Simulation summary

Compound & Space group & System & Theory & Result \\
\hline
FeTi2O5 & Cmcm & (023) surface, ending in O over O, O and O & r²SCAN+U & Δz of surface O (positive away from the slab center) -0.01 Å \\
trigonal Ba2 Mg12 Sn7(11$\bar{2}$0) slab & P$\bar{3}$ & outermost layer a half-occupied layer of Ba$_{2}$Sn, subsurface Mg & DFT-r2SCAN & Δz of surface Sn (positive away from the slab center) 0.05 Å; Δz of surface Ba (positive away from the slab center) -0.21 Å \\
hexagonal Co3 Cu2 Ho1(10$\bar{1}$1) slab & P6/mmm & outermost layer a half-occupied layer of Co, subsurface Cu & DFT-r2SCAN & Δz of surface Co (positive away from the slab center) -0.13 Å \\
Cs2MoS4 & Pnma & (101) surface, ending in 2 S over Cs & r²SCAN+rVV10 & Δz of surface S (positive away from the slab center) -0.06 Å \\